DFT results

When Ca<sub>2</sub>Li<sub>2</sub>SeTeF<sub>2</sub> in P4mm, No. 99 is calculated with vdW-DF3-opt2 (remark: doubtful), the m<sub>h</sub>* (harmonic average over directions) is 0.631 m0. We ran r2SCAN+SOC on AgCuGa2Te3S in Cm (remark: doubtful: it includes the strain energy of another functional's geometry) and found that its heat of formation is -0.37 eV per atom. We ran MS-B86bl on La<sub>2</sub>PtZnN in P4/mmm, No. 123 and found that its average DOS within approximately ±0.2 eV of the Fermi level is 0.479 states/eV per atom. When Cs<sub>3</sub>TeO<sub>4</sub>F in P-43m, No. 215 (-1.5% biaxial strain in the (111) plane) is calculated with HSE06+BSE, the electron–hole binding energy of the lowest direct excitonic state is 2.588 eV and the optical gap (lowest bright exciton) is 3.599 eV. We ran DFT-LDA on Au<sub>4</sub>AgIn in C2/m, No. 12 and found that its mean atomic volume is 17.2 A^3/atom. We ran r2SCAN meta-GGA on Ga<sub>6</sub>PAs<sub>5</sub> in P3m1, No. 156 and found that its wavenumber of the lowest-lying optical phonon at the Brillouin zone centre (negative if imaginary) is 41.05 cm^-1, its mean κ<sub>lat</sub> (T = 300 K) is 31.64 W/m·K, its κ<sub>lat</sub> ⊥ c at 300 K is 35.86 W/m·K and its mean κ<sub>lat</sub> of the monoisotopic crystal at T = 300 K is 32.29 W/m·K. We ran MS-PBEl on Cr2AlC in C2/m and found that its net magnetization is 0.44 μ_B/atom. When Rb2AuCuSe2 in C2/m is calculated with HSE06 hybrid DFT, the computed band-gap energy is 2.37 eV. When BeCd2ZnS4 in R3m (-2.4% uniaxial strain along [11-20]) is calculated with DFT (PBEsol) (remark: without LO-TO splitting), the maximum zone-center phonon frequency (no LO-TO splitting) is 604 cm^-1. We ran r2SCAN meta-GGA on Ag<sub>2</sub>CaSiSSe<sub>3</sub> in Cm, No. 8 and found that its mean bond length between the Ca site and its 4 nearest neighbours is 2.883 angstrom. When FePtSi<sub>2</sub> in P4/mmm, No. 123 is calculated with r2SCAN+SOC, the net magnetization is 0.40 μ_B/atom. When Hf<sub>3</sub>TiCN<sub>3</sub> in I4mm, No. 107 is calculated with DFT (PBEsol), the bulk modulus B is 271 GPa. We ran optPBE-vdW on W<sub>2</sub>SnSe<sub>3</sub>S<sub>2</sub>Te in Cm, No. 8 and found that its heat of formation is -0.34 eV per atom. When Cu<sub>2</sub>ZnSnO<sub>4</sub> in C2/m, No. 12 is calculated with DFT (PBEsol) (remark: without LO-TO splitting), the maximum zone-center phonon frequency (no LO-TO splitting) is 665 cm^-1. When NbTiSiGe<sub>3</sub> in C2, No. 5 is calculated with MS0, the average DOS within approximately ±0.2 eV of the Fermi level is 0.323 states/eV per atom. When RbSc<sub>2</sub>Cl<sub>7</sub> in Cmmm, No. 65 (-3% biaxial strain in the (001) plane) is calculated with r2SCAN meta-GGA (remark: without LO-TO splitting), the maximum zone-center phonon frequency (no LO-TO splitting) is 344 cm^-1.